First-principles data

Q: What does HSE06 ΔSCF on r2SCAN geometries give for a Ga atom (with a share of the trapped electrons; neighbours O at 1.86, 1.89 and 1.91 Å; nearest metal Ga at 2.53 Å; 1.38 Å from the defect) at an O vacancy (charge 0; the missing O was bonded to 2 Ga and 1 Zn; nearest metals Ga at 1.4 Å, Ga at 1.5 Å, Zn at 2.8 Å, In at 2.9 Å and In at 3.4 Å) in InGaZnO4 with an amorphous structure (remark: not checked against measurements; a learned potential made the glass; includes a lasting rearrangement of the glass)?
A: The Ga 2p core-level binding energy shift relative to the Ga average in the defect-free film is -0.60 eV.